KCa$_{4}$B$_{3}$O$_{9}$ (Ama2), N$_{\mathrm{O}}$ center, site 8c at 0.03 0.4 0.29 by r2SCAN with HSE06 band edges → unpaired electron count at charge +1 0.00, unpaired electron count at charge 0 1, unpaired electron count at charge -1 0.00
Ga$_{9}$Pd$_{2}$Yb$_{3}$ (011) (Immm), outermost layer half a layer of Ga, subsurface Ga and Pd by DFT-r2SCAN → surface energy per unit area 1.17 J/m²
UBr2Cl (Cmcm) by r2SCAN+rVV10 → E$_{exfol}$ 14.7 meV/Å^2, energy per atom required to isolate a layer from the bulk 68 meV per atom, ionization potential of the 2D sheet 4.64 eV, monolayer electron affinity 3.81 eV
Zn$_{4}$O$_{3}$S (110) (I-42m), outermost layer Zn, subsurface 2 O, from the bulk band edges by DFT-r2SCAN → VBM depth below vacuum 5.70 eV
Ba$_{2}$LaRu$_{0.75}$Bi$_{0.25}$O$_{6}$ (P-1), random solid solution by DFT-r2SCAN → mean absolute spin magnetic moment within Ru atomic spheres 1.61 Bohr magnetons, mean absolute spin magnetic moment within O atomic spheres 0.08 Bohr magnetons
NbTi$_{5}$O$_{12}$ (C2/m) by r2SCAN+U → nearest-neighbour bond length d(Ti–O) 1.93 Å, nearest-neighbour bond length d(Nb–O) 1.98 Å
Zn$_{0.943}$Pb$_{0.057}$Te (F-43m), random solid solution by r2SCAN+rVV10 → heat of mixing 19.0 meV per atom, symmetric Margules parameter W 0.704 eV per shared site, density ρ 5.78 g/cc, (V − V$_{Vegard}$)/V$_{Vegard}$ -0.5 %
Ga$_{7}$BN$_{8}$ (010) (Cm), outermost layer Ga$_{3}$BN$_{4}$, subsurface N, from the bulk band edges by DFT-r2SCAN → electron affinity 3.45 eV
VNb$_{3}$Se$_{6}$ (10-11) (P6$_{3}$22), outermost layer Se, subsurface Se, Nb, Se, Se, Nb, Se, Se, Nb, Se and V and, on the other side, outermost layer Nb, subsurface Se, Se, Nb, Se and V by DFT-r2SCAN → mean surface energy γ 1.29 J/m², directionally averaged mean tensile surface stress f 0.4 N/m
SnTe3O8 (Ia-3), N on O's site, site 16c at 0.17 0.17 0.17 by DFT-HSE06 → triple donor level (2+/3+) above E$_{v}$ 1.56 eV, triple donor level (2+/3+) below E$_{c}$ 3.09 eV
ordered W$_{0.25}$Mo$_{0.75}$ (111) (Fm-3m), outermost layer half a layer of Mo, subsurface Mo and W by DFT-r2SCAN → work function φ 3.98 eV
NiCuSbS$_{3}$ (P2$_{1}$2$_{1}$2$_{1}$), Mg$_{\mathrm{Cu}}$ center, in the growth that favours it most by r2SCAN with HSE06 band edges → energy of defect formation with the Fermi level at the gap centre 0.73 eV
CdCu$_{2}$GeSe$_{3}$S (Cm), V$_{\mathrm{Cu}}$ center, in the growth that favours it most by r2SCAN with HSE06 band edges → E$_{form}$ at the VBM (q = 0) 0.78 eV, E$_{form}$ at the VBM (q = -1) 0.82 eV
Bi$_{2}$AuNi (10-11) (P-3m1), outermost layer Ni, subsurface Bi by DFT-r2SCAN → work function φ 4.34 eV
ZrMg$_{4}$N$_{4}$ (P-1), Li$_{\mathrm{Mg}}$ center, site 2i at 0.24 1.0 0.08, in the growth that favours it most by r2SCAN with HSE06 band edges (remark: further charges may be stable) → energy of defect formation with the Fermi level at the gap centre 1.06 eV
Ba$_{4}$RbSb$_{3}$O (101) (I4/mcm), outermost layer half a layer of RbBa$_{2}$, subsurface Sb by r2SCAN+rVV10 → vertical relaxation of surface rubidium (negative towards the centre of the slab) 0.04 Å, vertical relaxation of surface barium (negative towards the centre of the slab) -0.30 Å
germanium oxide (GeO$_{2}$) (P3$_{1}$21), arsenic interstitial migration, α-quartz, q=+3 by DFT-r2SCAN → E$_{m}$ along [0 1 0] 0.92 eV, activation barrier for 3D migration (upper bound) 0.99 eV
C$_{8}$H$_{10}$Cl$_{2}$MnN$_{4}$O$_{2}$ (110) (C2/c), outermost layer Cl, subsurface half a layer of H and H, from the bulk band edges by r2SCAN+rVV10 → electron affinity 4.10 eV
YbSe$_{2}$ (P4/nmm) by DFT-r2SCAN → calculated band-gap energy 0.00 eV
Ba3Sb2O (Pbam), N on O's site, in the growth that favours it most by r2SCAN+rVV10 with HSE06 band edges → E$_{form}$ at the VBM (q = 0) 2.23 eV, E$_{form}$ at the VBM (q = -1) 2.65 eV
KNa2O(OH) (I4mm), interstitial K by r2SCAN with HSE06 band edges → donor level (0/+) above E$_{v}$ 3.80 eV, donor level (0/+) below E$_{c}$ 0.04 eV
ZnCa$_{5}$O$_{6}$ (C2/m), Li$_{\mathrm{Zn}}$ center by r2SCAN with HSE06 band edges (remark: further charges may be stable) → unpaired electron count at charge 0 1, unpaired electron count at charge -1 0.00
GaMnIr$_{2}$ (Fm-3m), V$_{\mathrm{Mn}}^{0}$ center, Mn-rich by DFT-r2SCAN → formation enthalpy 1.93 eV
MgAgAs-type PtTiGe, Ga$_{\mathrm{Ge}}$ center by r2SCAN with HSE06 band edges → acceptor level (-/0) above E$_{v}$ 0.04 eV, acceptor level (-/0) below E$_{c}$ 1.58 eV